crystal & symmetry & system & theory & remark & result \\
\hline
clean (110) facet of W & - & full inhibitor layer of C6H6 (bound by C6H6 → C6H5* + ½ H2), supercell area 1.48 nm², surface density 2.7 molecules per nm² & rev-vdW-DF2//r²SCAN+rVV10 & r2SCAN+rVV10 missed its lab check on layers' densities and losses & mean ΔE$_{rxn}$ per molecule -1.54 eV; ΔE for re-adding the most weakly bound molecule to the layer -1.24 eV \\
a free-standing (010) film of 6 cation layers cut from monoclinic (P21/c) HfO2 & - & with 3 H2O taken up on each face per 26 Å² cell & r²SCAN on r²SCAN+rVV10 geometries & not checked against measurements; some molecules are loosely bound and turn easily; sensitive to the arrangement of H & magnitude of the vacuum-level step across the film 0.02 eV \\
amorphous SiO$_2$ film surface with an areal OH density of 4.1/nm² & - & reaction O-H* + HfCp2Cl2 → O-Hf(C5H5)2Cl* + HCl (HfCp2Cl2 = dichlorobis(cyclopentadienyl)hafnium) at a full inhibitor layer of (dimethylamino)trimethylsilane (bound by SiMe3(NMe2) + H* → SiC3H9* + C2H7N; 2.8 per nm²), lateral cell area: 1.45 nm² & optB88-vdW//r²SCAN+rVV10 & not checked against measurements; one patch of a glass that a learned potential made; the slab has a lower form & E(adsorbed products) − E(separated reactants) 2.06 eV; ΔE$_r$ for non-interacting reactants going to non-interacting products 1.98 eV \\
In-Ga-Zn oxide (amorphous, 2:3:1 metal atomic ratio) & - & O atom (bonded to 2 Ga and 1 Zn; 2.68 Å from the defect) at an O vacancy (charge +2; the missing O was bonded to 1 In and 2 Ga; nearest metals Ga at 2.2 Å, In at 2.3 Å, Ga at 2.4 Å, Ga at 3.4 Å and Zn at 3.5 Å) & HSE06 on r²SCAN geometries & such values missed their lab check; a learned potential made the glass & ¹⁷O quadrupole coupling constant (C_Q) 5.04 MHz \\
hexagonal lanthanum sesquioxide & P-3m1 & Si$_\text{O}$, 2d position, mixed 4 La + 3 O coordination, mean bond length 2.60 Å & HSE06 hybrid DFT & - & highest thermodynamically stable charge state 6 e; lowest stable charge state q -2 e \\
aqueous ligand substitution [VOF$_2$(OH)(H$_2$O)$_2$] + HF → [VOF$_3$(H$_2$O)$_2$] + H$_2$O & - & - & r²SCAN-D4/SMD//B3LYP-D4 with no outer waters & not checked against measurements, and ωB97M-V/SMD's mean absolute error on binding constants is 8.1 log units & common logarithm of the reaction equilibrium constant at 25 °C 4.5 \\
gas-phase reaction MoO2Br2 + Si(OH)(OSiH3)3 → MoO(OSi(OSiH3)3)(OH)Br2 & - & second reactant: a molecular model of a lone silanol; surface modeled: silica & PW6B95-D3(BJ)//ωB97X-D3(BJ) & not checked against measurements & 298 K reaction enthalpy -39.1 kJ/mol \\
clean (110) facet of Mo & - & reaction MoO2Cl2 → MoO2Cl* + Cl* at a full inhibitor layer of (dimethylamino)trimethylsilane (bound by SiMe3(NMe2) → SiC5H14N* + ½ H2; 2.0 per nm²), less one molecule per cell,, 1.54 nm² surface unit cell, gas-phase pressure of 10 Pa & transition-state theory on r²SCAN+rVV10 & not checked against measurements; with estimated vibrations & log10 of the forward rate per site in s⁻¹ at 400 °C, ignoring the reverse reaction 4.2 \\
fluorinated wurtzite ZnO(10-10), with 11.9 F per nm² & - & band of the antisymmetric Zn-O stretch of O bonded to four Zn (mixed with the skeletal bend at Zn bonded to two F and two O; skeletal bend at Zn bonded to F and three O; 8 modes per cell), lateral cell size 1.3 nm² & r²SCAN+rVV10 & such values missed their lab check in r2SCAN+rVV10 & harmonic vibrational frequency of the band's lowest mode 515 cm-1; upper end of the band's harmonic frequency range 559 cm-1; harmonic wavenumber ν̃ probed by a surface-normal electric field 558 cm-1; ν̃_harm for in-plane polarised light 516 cm-1 \\
brookite TiO2 with 6 Zr for Ti in 8 formula units & - & one quasi-random cell, stress-free & r²SCAN+rVV10 & this method missed its lab check; the brookite cell is probably only metastable; these methods wrongly put other TiO2 phases below rutile; the brookite cell's phonons weren't tested & energy with the rutile phase taken as zero -5.3 meV per formula unit \\
hexagonal SrPt$_5$ & P6/mmm & r2SCAN-relaxed structure & r²SCAN + SOC + Boltzmann transport with a constant mean free path & not checked against measurements & orbital MR (B ⊥ I, Bλ = 100 T nm, three-axis average) 1.7 %; orbital MR (B ⊥ I, Bλ = 1000 T nm, three-axis average) 48 %; longitudinal orbital MR ratio [ρ(B) − ρ(0)]/ρ(0) at Bℓ = 100 T nm, three-axis mean 0.55 %; longitudinal orbital MR ratio [ρ(B) − ρ(0)]/ρ(0) at Bℓ = 1000 T nm, three-axis mean 10 % \\
an extra Ir atom in amorphous Ru50Ti50 & - & relaxed from the largest voids, mean over sites & r2SCAN meta-GGA & not checked against measurements; a learned potential made the glass & dissolution energy relative to bulk Ir -0.97 eV; E$_{sol}$(TS) of the lowest-barrier hop, ref. bulk Ir 0.31 eV \\
Ru in place of one Ta atom 1.3 Å below the Al-terminated Al3Ta(110) surface & - & - & r²SCAN+rVV10 on rescaled rev-vdW-DF2 geometries & the same calculation in rev-vdW-DF2 missed its lab check on pure metals & E$_f$(Ru_Ta) with respect to solid Ru and Ta 0.15 eV; impurity segregation energy, E(this site) − E(same site type 4.0 Å deep) 0.05 eV \\
tetragonal Ti$_2$CN & I4$_1$/amd & diffusion of interstitial Mo, atomically ordered alloy & RPBE on r²SCAN geometries & not checked against measurements & E$_m$ in the (001) plane 1.10 eV; activation energy for migration in three dimensions 1.23 eV; highest saddle-point energy along the Mo diffusion path relative to bulk Mo 10.33 eV \\
reaction Co(tmeda)Cl2* + Si* → Co(tmeda)Cl* + SiCl* on Co/Si-terminated CoSi(100) & - & tmeda: tetramethylethylenediamine & RPBE//rev-vdW-DF2 & - & E$_a$ relative to separately adsorbed reactants 0.30 eV \\
(110) surface of ZnF$_2$ & - & reaction Zn* + F* + SiH4(g) → ZnH* + SiH3F(g) at a top Zn atom (originally bonded to 5 F), lateral cell area of 1.65 nm² & HSE06-D3(BJ)//r²SCAN+rVV10 & not checked against measurements; a state may be metastable & reaction energy of the ligand's uptake 0.15 eV \\